An O atom (bonded to 1 In, 2 Ga and 1 Zn; to 1 In, 1 Ga and 1 Zn without the defect; 3.43 Å from the defect) at an O vacancy (charge +2; the missing O was bonded to 3 In; nearest metals In at 2.2 Å, In at 2.3 Å, In at 2.4 Å, Zn at 2.8 Å and Ga at 3.4 Å) in amorphous InGaZnO₄ cooled from the melt at 3 K/ps was studied in HSE06 on r2SCAN geometries (remark: such values missed their lab check; a learned potential made the glass; includes a lasting rearrangement of the glass), where its C_Q(¹⁷O) equals 3.14 MHz.